With r2SCAN+rVV10, we obtain for monoclinic ReS4Sn in P2/m, #10 (external pressure of 6 GPa) (remark: doubtful: the average over energy may be far from the value at the Fermi level itself, and can even change the other way) an electronic DOS in a window of about ±0.2 eV centered on the Fermi energy of 0.563 states/eV per atom.
With DFT-LDA, we obtain for trigonal C3TiZr2 in P-3m1, #164 a volume per atom of 11.5 Å^3/atom.